- WS2, recoiling W atom, 2H polytype, bonded to 6 S, 150-atom cell at 0 K, at r2SCAN+rVV10's lattice, kicked about 3° off [10-10], 65° from pointing at a bonded neighbour, on a line that passes 1.4 Å from the W atom 2.8 Å ahead, one trajectory after a recoil of 35.7 eV: r²SCAN molecular dynamics distance of the primary knock-on atom (PKA) from its initial position at 1055.81 fs 2.40 Å
- gaseous CuCl(PH3), name: chloro(phosphine)copper: binary-encounter-Bethe (BEB) theory on G0W0 levels//ωB97X-D3(BJ) (remark: not checked against measurements) total electron-impact ionization cross section at 10 eV 0.118 Å², total electron-impact ionization cross section at 12 eV 0.771 Å², total electron-impact ionization cross section at 15 eV 1.97 Å², total electron-impact ionization cross section at 20 eV 4.18 Å², total electron-impact ionization cross section at 30 eV 7.46 Å², total electron-impact ionization cross section at 50 eV 10.4 Å²
- CHCHCHCHC* + O* -> CCHCHCHC* + OH* on Pt (111): rev-vdW-DF2 stretched C-H bond length in the TS geometry (bond breaking) 1.39 Å, H–O distance in the transition state, forming bond 1.26 Å, ν_imag of the transition state (magnitude, slab frozen) 1512 cm-1, net Bader charge on the adsorbate in the activated complex -0.77 e, ZPE(TS) − ZPE(reactant state) -0.14 eV
- initially bare Au(100), after adsorbing 8.9 F per nm², 1.34 nm² cell: r²SCAN+rVV10 (remark: a rebuilt layer, which a real surface needn't reach) broken back-bond count per simulation cell 18
- dissociation step *Al(C2H5)3Cl → *Al(C2H5)2Cl + *C2H5 on the (110) facet of RuAl terminated by both Al and Ru: harmonic transition-state theory on rev-vdW-DF2 (remark: this method missed its lab check on barriers) log10 of the reverse reaction rate per site in s⁻¹ at unit coverages and 300 °C -1.6
- m-hafnium(IV) oxide, Hf vacancy defect next to substitutional W on the Hf site, charge -3, spin 1/2, about C1 symmetry, nucleus: W with 7 O at 1.81 to 2.31 Å, part of the defect and with the most spin: r²SCAN on HSE06 geometries net spin within the atom's Voronoi cell 0.708 electrons
- SiO2 (amorphous, Si-CH3 coverage 4.1 nm⁻²), C atom (in a molecule with no bond to the surface; bonded to 3 F and C; one of 2 alike) of intact adsorbed hexafluoroacetylacetone (enol), coverage = 0.69/nm2: r²SCAN ΔSCF on r²SCAN+rVV10 geometries (remark: not checked against measurements; one small patch, and a learned potential made the glass; at best metastable, as a reacted form is lower) carbon 1s core-level shift relative to C bonded to 3 F and C in hexafluoroacetylacetone vapour, averaged over 2 such atoms -1.35 eV, initial-state part of the C 1s shift (relative to C bonded to 3 F and C in gaseous Hhfac, a mean over 2 such atoms) -0.53 eV, final-state (screening) part of the C 1s shift (relative to C bonded to 3 F and C in gaseous Hhfac, a mean over 2 such atoms) -0.82 eV
- the reaction SiH3Cl* → SiH2Cl* + H* on Si-terminated TaSi2(10-12) precovered with 7.9 Br per nm², 1.53 nm² cell: optB88-vdW//rev-vdW-DF2 (remark: the same calculation in rev-vdW-DF2 missed its lab check on clean surfaces' barriers; the layer has a lower arrangement that the search missed; the surface itself rearranges; may include a further rebuilding of the surface) E_TS relative to the gas-phase reactant 0.92 eV